{"formula": "InGaZnO4 (amorphous, quench rate = 3 K/ps)", "case": "O atom (bonded to 1 In, 1 Ga and 2 Zn; 2.64 Å from the defect) at an O vacancy holding one H (charge -1; as H on metal; the missing O was bonded to 2 In and 1 Zn; nearest metals Zn at 1.4 Å, Ga at 1.5 Å, In at 2.4 Å, Zn at 2.9 Å and Zn at 3.5 Å)", "xc": "r2SCAN", "remark": "such values missed their lab check; a learned potential made the glass; metals trap two of the electrons, and in HSE06 such forms are almost never as stable as charge +1", "nuclear quadrupole coupling constant C_Q of ¹⁷O [MHz]": 2.45, "electric field gradient asymmetry parameter": 0.80}